When epsilon-Au₃In is calculated with r2SCAN meta-GGA, the mean Bader effective charge QB of Au is -0.31 e and the mean Bader effective charge QB of In is 0.94 e.
We ran r2SCAN+rVV10 on STe₅Y₆ (C2/m, No. 12) and found that its occupation n_4d per Y atom is 2.3, its occupation n_5s per Te atom is 1.6, its Te 5s-band center vs. EF (occupied states) is -12.60 eV, its occupation n_5p per Te atom is 4.6, its Te 5p-band center vs. EF (occupied states) is -4.24 eV and its occupation n_3p per S atom is 4.4.
We ran r2SCAN meta-GGA on CNbPTi (P3̄m1, No. 164) and found that its mean Ti Bader volume is 8.8 Å³, its mean Nb Bader volume is 11.8 Å³, its mean C Bader volume is 12.8 Å³ and its mean P Bader volume is 19.1 Å³.
When KCmGeS4 (P21) is calculated with r2SCAN+rVV10, the absolute local spin moment on curium including SOC is 6.56 μB.
When Am₂CsLiO₄ (Cmcm, No. 63) is calculated with r2SCAN meta-GGA, the magnetic moment on the americium atom is 5.38 μB.
When C13H13NO (P-1) is calculated with r2SCAN+rVV10, the electron effective mass me* at 21° from a is 1.9 mₑ, the electron effective mass along a direction 14° from [110] is 2.8 mₑ and the electron m* at 2° relative to the a–b plane normal is 21 mₑ.
We ran r2SCAN meta-GGA on Ni₅Rh₆W (C2/m, No. 12) and found that its W spin moment magnitude (with SOC) is 0.18 μB, its Rh spin moment magnitude (with SOC) is 0.49 μB and its total spin moment M_spin with spin–orbit coupling (SOC) is 6.41 μB per formula unit.
When B₂Pt₂Y (C2/c, No. 15) is calculated with r2SCAN meta-GGA, the real permittivity ε′ at 633 nm is 2.6 and the imaginary part of the relative permittivity at 633 nm is 15.
We ran r2SCAN+U on AlO₄W (P2₁/c, No. 14) and found that its electron effective mass along the c axis is 0.42 mₑ and its electron mass parallel to the b-axis is 1.2 mₑ.
When germanium(IV) sulfate (Ge(SO₄)₂) (R3, No. 146) is calculated with r2SCAN meta-GGA, the CBM effective mass is 0.67 mₑ.
When K₂O₆TeZn₂ (C2/m, No. 12) is calculated with r2SCAN shifted to the HSE06 gap, the n∞ is 1.76, the high-frequency dielectric constant is 3.11, the optical constant n at 589 nm is 1.79, the long-wavelength birefringence is 0.064, the birefringence at a wavelength of 589 nm is 0.068 and the Abbe number is 45.
We ran r2SCAN+rVV10 on RbTl2TaBr8 (P2/m) and found that its E(VB) − E(VB−1) is 0.42 eV.
We ran r2SCAN meta-GGA on Mo₂Nb₆Ta (C2/m, No. 12) and found that its 44 component of the elastic stiffness tensor in Voigt notation is 27.9 GPa, its 55 component of the elastic stiffness tensor in Voigt notation is 48.4 GPa, its 66 component of the elastic stiffness tensor in Voigt notation is 26.3 GPa, its 15 component of the elastic stiffness tensor in Voigt notation is 22.5 GPa, its 25 component of the elastic stiffness tensor in Voigt notation is 11.0 GPa and its 35 component of the elastic stiffness tensor in Voigt notation is -22.5 GPa.
We ran r2SCAN+rVV10 shifted to the HSE06 gap on IrTe6Br3 (R-3c) and found that its computed excess of the optical onset over the energy gap is 0.15 eV, its absorption threshold for vertical transitions at α = 10 μm⁻¹ is 2.11 eV, its α_dir(589 nm) is 9.9 per μm and its ideal solar cell efficiency for a 0.5 μm thick absorber with direct absorption only is 24.0 %.
We ran r2SCAN meta-GGA on SrNi5B2 (Immm) and found that its computed VBM–CBM gap is 0.00 eV.
We ran r2SCAN meta-GGA on Ba2Mg5Ag5 (Pmmm) and found that its plasma frequency ωp is 4.52 eV, its RMS Fermi velocity is 6.42 ×10⁵ m/s, its resistivity–mean free path product (ρλ) is 17.2 ×10⁻¹⁶ Ω m², its ħω_p,min is 3.65 eV, its maximum plasma energy ħω_p is 5.78 eV and its product of bulk resistivity and mean free path (ρ0λ) along the optimal axis is 11.5 ×10⁻¹⁶ Ω m².